Computed values

At the r2SCAN+rVV10 level, SrI2-type EuI₂ shows a calculated smallest direct band-gap energy Eg,dir of 1.45 eV and a calculated band-gap energy (incl. SOC) of 1.17 eV.